Calculated properties

* reaction Ru(CH2CHCHCH2)(PhEt)* + O* → Ru(cyclo[C(CHCH3)CHCHCHCHCH])(CH2CHCHCH2)* + OH* on Ru(0001), PhEt: ethylbenzene: optB88-vdW//rev-vdW-DF2 (remark: the same calculation in rev-vdW-DF2 missed its lab check; the barrier may be too low, as DFT didn't follow the whole path) activation barrier from the separately adsorbed reactants 1.53 eV
* reaction of adsorbed BH3 with adsorbed F to give adsorbed BH2 and adsorbed HF on Mo(110) pre-covered with 10.7 F atoms per nm², 1.12 nm² cell: RPBE//rev-vdW-DF2 (remark: the layer rearranges into a higher form than its reference, and a lower one may exist; the layer has a lower arrangement that the search missed) activation barrier from the separately adsorbed reactants 1.86 eV